Computed values

## α-cristobalite SiO2(101) with 4.9 Q3 silanols (single Si-OH) per nm², reaction O-Cu(acac)* + H2O → O-Cu(OH)* + Hacac (co-reactant's ligand exchange; following O-H* + Cu(acac)2 → O-Cu(acac)* + Hacac; the grafted Cu is bonded to one O of the surface), 1.63 nm² cell
RPBE//r²SCAN+rVV10 results
remark: r2SCAN+rVV10 missed its lab check on barriers; a higher saddle may lie on the way; the saddle may be that of another motion
activation energy with respect to the adsorbed reactant: 0.96 eV
transition state energy with respect to the isolated reactants: 0.71 eV
reverse activation energy from the adsorbed products: 0.10 eV
overall kinetic barrier for reaction and desorption (largest cumulative climb between any state and a later one): 0.96 eV